monoclinic CaBi₂ (space group P2₁/m), on the lattice of CaSb2
functional: MACE-MPA-0 (machine-learned potential)
lowest optical phonon at the zone centre (negative if imaginary): 33.21 cm⁻¹